First-principles data

CH3CH(ads) → CH3(ads) + CH(ads) on PtSi(011) with Si termination, axes b < a < c
functional: optB88-vdW//rev-vdW-DF2
remark: not checked against measurements; the surface itself rearranges
reaction energy at infinite separation of the adsorbed species: -0.05 eV

amorphous Si3N4 surface with 4.3 NH2 nm⁻² and 4.3 NH nm⁻², reaction N-H* + MoO2Br2 → N-MoO2Br* + HBr, 1.16 nm² supercell
functional: HSE06-D3(BJ)//r²SCAN+rVV10
remark: not checked against measurements; its edge-sharing tetrahedra may be unusually reactive; one patch of a glass that a learned potential made; the adsorbed by-product has given its proton to another atom; the slab has a lower form
final-state energy with products adsorbed, relative to reactants at infinite separation: -1.82 eV
desorption energy of the gaseous by-product: 1.48 eV

Al(CH3)2* fragmentation step giving Al(CH3)* + CH3* on an Mo(321) slab
functional: rev-vdW-DF2
remark: this method puts whole depositions too far uphill
reaction energy at infinite separation of the adsorbed species: -0.67 eV

pristine Pt(111), reaction HfI4 → HfI3* + I*, 1.07 nm² supercell
functional: r²SCAN+rVV10
remark: not checked against measurements; its electronic state is in doubt
ΔE_rxn (separated reactants → adsorbed products, surface annealed): -4.69 eV

reaction CuCl* + Al* → AlCl* + Cu* on Cu(111)
functional: optB88-vdW//rev-vdW-DF2
remark: this method puts whole depositions too far uphill
reaction energy at infinite separation of the adsorbed species: -0.83 eV

elementary step TiF4* + AlCl2* → AlCl2F* + TiF3* on Al-terminated Al3Ti(110)
functional: optB88-vdW//rev-vdW-DF2
remark: this method puts whole depositions too far uphill
reaction energy at infinite separation of the adsorbed species: 0.39 eV

dissociation of adsorbed cyclo[CCHCHCHCHCH] into cyclo[CCCHCHCHCH]* and H* on Ru(10-15)
functional: rev-vdW-DF2
remark: not checked against measurements
reaction energy at infinite separation of the adsorbed species: 0.05 eV

bare TiN(100) slab, reaction [C6H5S]* + Ru(tmm)(CO)3 → [C6H5S]Ru(tmm)(CO)2* + CO (Ru(tmm)(CO)3 = tricarbonyl(trimethylenemethane)ruthenium) at a full inhibitor layer of benzenethiol (bound by PhSH → C6H5S* + ½ H2; 2.8 per nm²), 1.78 nm² supercell
functional: rev-vdW-DF2//r²SCAN+rVV10
remark: not checked against measurements
final-state energy with products adsorbed, relative to reactants at infinite separation: 0.23 eV

fluorosilicate glass (SiOF) with 7% F (modelled as Si36F8O68), reaction Si-F + HF → Si-F + HF of one molecule with one Si-F bond, lowest found in a search over such bonds
functional: r²SCAN on r²SCAN+rVV10 geometries
remark: the same calculation in r2SCAN+rVV10 missed its lab check on reaction energies; the glass is a bond-switching model; an exchange, so it measures only a rearrangement of the glass
E_products − E_reactants (free molecule and empty glass as reactants, byproduct removed to the gas phase): 0.00 eV

reaction Ni(Cp)* → Ni(cyclo[CCHCHCHCH])* + H* on Ni-terminated δ-Ni2Si(100) (axes b < a < c)
functional: optB88-vdW//rev-vdW-DF2
remark: this method puts whole depositions too far uphill
reaction energy at infinite separation of the adsorbed species: 0.72 eV

dissociation of adsorbed SiFI2 into adsorbed SiI2 and an adsorbed F atom on Si-terminated IrSi(011) (axes b < a < c)
functional: r²SCAN+rVV10//rev-vdW-DF2
remark: not checked against measurements
reaction energy at infinite separation of the adsorbed species: -0.67 eV

the reaction AlFI3* → AlFI2* + I* on Al-terminated γ-TiAl(110)
functional: rev-vdW-DF2
remark: this method puts whole depositions too far uphill
reaction energy at infinite separation of the adsorbed species: -0.67 eV

Si0.5Ge0.5(100)-(2×1), with one F on each dimer atom, etch step (*Ge)2GeF2 → the surface without it + GeF2(g) (GeF2 leaving; once the site has reacted with 1 F2), 1.22 nm² surface cell
functional: r²SCAN+rVV10
remark: not checked against measurements; one random arrangement of the alloy
reaction energy to the adsorbed products, before desorption: 1.38 eV

2×1-reconstructed clean Si(001) surface at −1.5% biaxial in-plane strain, reaction Si2H6(g) → SiH3* + SiH3* (dissociative adsorption; the two halves go to facing atoms of two dimer rows) at whichever two nearby dimer atoms give the lowest path (bare Si and bare Si), 2.29 nm² surface cell
functional: HSE06-D3(BJ)//r²SCAN+rVV10
remark: not checked against measurements; a state with two lone dangling bonds may have a lower, spin-polarized form
reaction energy relative to the separated reactants: -2.28 eV

clean Si(001)-2×1, strained by −3.0% in its plane, reaction As (adatom) + Si (top layer) → As (top layer) + Si (adatom) (an adatom's exchange into the top layer), 2.22 nm² cell
functional: HSE06-D3(BJ)//r²SCAN+rVV10
remark: not checked against measurements; a bare dimer is flat rather than buckled in some state
reaction energy (negative = exothermic): 0.20 eV

CO2(ads) → CO(ads) + O(ads) on hexagonal MoSi2(10-11) (Si termination)
functional: rev-vdW-DF2
remark: not checked against measurements
reaction energy at infinite separation of the adsorbed species: -1.01 eV

amorphous SiO2 with 4.1 OH per nm², reaction [C2H3O2]* + AlMe3 → Me* + [C2H3O2]AlMe2 (AlMe3 = trimethylaluminium) at a full inhibitor layer of acetic acid (bound by AcOH + OH* → C2H3O2* + H2O; 3.4 per nm²), 1.45 nm² cell
functional: rev-vdW-DF2//r²SCAN+rVV10
remark: not checked against measurements; one patch of a glass that a learned potential made; the slab has a lower form
final-state energy with products adsorbed, relative to reactants at infinite separation: -1.82 eV
ΔE, separated reactants → separated products: -1.18 eV

OH-terminated amorphous Ta2O5 (4.7 OH nm⁻²), reaction O-H* + Ru(C6H6)(chd) → O-Ru(C6H6)(chd·H)* (Ru(C6H6)(chd) = (benzene)(1,3-cyclohexadiene)ruthenium), 1.27 nm² supercell
functional: rev-vdW-DF2//r²SCAN+rVV10
remark: not checked against measurements; one patch of a glass that a learned potential made; the path runs on past a lower product; the slab has a lower form
final-state energy with products adsorbed, relative to reactants at infinite separation: -0.54 eV

reaction NO* → N* + O* on Si-terminated C54-TiSi2(111)
functional: RPBE//rev-vdW-DF2
remark: not checked against measurements
reaction energy at infinite separation of the adsorbed species: -3.04 eV

CH2C(C)CCH_ads → CH2CC_ads + CHC_ads step on the Ru/Si-terminated surface of CsCl-type RuSi(110)
functional: r²SCAN+rVV10//rev-vdW-DF2
remark: not checked against measurements
reaction energy at infinite separation of the adsorbed species: 0.21 eV

dissociation of adsorbed Al(CH3)3I into Al(CH3)3* and I* on Al-terminated Al3Ta(110)
functional: r²SCAN+rVV10//rev-vdW-DF2
remark: this method puts whole depositions too far uphill
reaction energy at infinite separation of the adsorbed species: -0.67 eV

H-covered 4H-SiC(000-1), reaction H* + H* → H2(g) (recombinative desorption) at two neighbouring top atoms (C-H and C-H), 0.98 nm² cell
functional: HSE06-D3(BJ)//r²SCAN+rVV10
remark: not checked against measurements
reaction energy including product desorption: 4.39 eV

Rh(C2H5)Cl2 + H → RhCl2 + C2H6 reaction with all species adsorbed on Al/Rh-terminated RhAl(110)
functional: r²SCAN+rVV10//rev-vdW-DF2
remark: this method puts whole depositions too far uphill
reaction energy at infinite separation of the adsorbed species: -0.34 eV

glassy HfO2, reaction Hf-O + H2 → Hf-H + H-O of one molecule with one Hf-O bond, one typical reaction site, bond length 2.17 Å, first shell of the attacked Hf: 7 O, of the leaving O: 4 Hf at 101°, 106° and 130° to the bond
functional: rev-vdW-DF2 on r²SCAN+rVV10 geometries
remark: the same calculation in r2SCAN+rVV10 missed its lab check on reaction energies; a learned potential made the glass; other bonds change too; the search is unsure in glasses with a metal; the attacked bond doesn't fully break
ΔE_rxn (vs. free molecule + empty glass, negative = favourable): 2.11 eV

reaction Rh(MeCp)(chd)* + O* → Rh(cyclo[CH2CHCHCHCHCH])(MeCp)* + OH* on Rh(111), chd: 1,3-cyclohexadiene
functional: r²SCAN+rVV10//rev-vdW-DF2
remark: this method puts whole depositions too far uphill; the slab's lower magnetic state isn't used
reaction energy at infinite separation of the adsorbed species: -2.40 eV

(CH3)2NNH2(a) → N(CH3)2(a) + NH2(a), HfN(100), Hf/N termination
functional: RPBE//rev-vdW-DF2
remark: not checked against measurements; the program warned about an electronic state
reaction energy at infinite separation of the adsorbed species: -2.81 eV

the reaction CF* → C* + F* on W(110)
functional: r²SCAN+rVV10//rev-vdW-DF2
remark: not checked against measurements
reaction energy at infinite separation of the adsorbed species: -1.50 eV

glassy As2Se3, reaction As-Se + H2O → As-OH + H-Se of one molecule with one As-Se bond, lowest among the bonds of this kind examined
functional: rev-vdW-DF2 on r²SCAN+rVV10 geometries
remark: the same calculation in r2SCAN+rVV10 missed its lab check on reaction energies; a learned potential made the glass; includes a lasting rearrangement of the glass
ΔE_rxn (vs. free molecule + empty glass, negative = favourable): 0.31 eV

θ-TaN(0001), with a full layer of NH in the places of the next N, reaction N-H* + HfCl4 → N-HfCl3* + HCl, 0.89 nm² supercell
functional: RPBE//r²SCAN+rVV10
remark: not checked against measurements; its electronic state is in doubt
final-state energy with products adsorbed, relative to reactants at infinite separation: 0.25 eV
ΔE, separated reactants → separated products: 0.28 eV
desorption energy of the gaseous by-product: 0.03 eV

OH-terminated amorphous Al2O3 (7.2 OH nm⁻²), reaction [C3H4F3S]* + MoO2Cl2 → Cl* + [C3H4F3S]MoO2Cl at a full inhibitor layer of CF3C2H4SH (bound by CF3C2H4SH + OH* → C3H4SF3* + H2O; 2.7 per nm²), less one molecule per cell,, 1.11 nm² supercell
functional: r²SCAN+rVV10
remark: not checked against measurements; one patch of a glass that a learned potential made; other bonds change too; the slab has a lower form
ΔE, separated reactants → separated products: -0.09 eV

elementary step SiCl2CH2CHCH2* → SiClCH2CHCH2* + Cl* on the Si-terminated (011) surface of MnP-type RhSi (axes b < a < c)
functional: rev-vdW-DF2
remark: not checked against measurements
reaction energy at infinite separation of the adsorbed species: -0.41 eV

*CH3CHOH → *CH2CHOH + *H over Co(0001)
functional: optB88-vdW//rev-vdW-DF2
remark: not checked against measurements
reaction energy at infinite separation of the adsorbed species: -0.27 eV